- Y4Ni6TlInGe8 in I-42m, #121: SG4 (remark: doubtful: it includes the strain energy of another functional's geometry) ΔH_mix relative to Y2Ni3TlGe4 (P-4m2) and Y2Ni3InGe4 (P-4m2) 0.209 meV atom⁻¹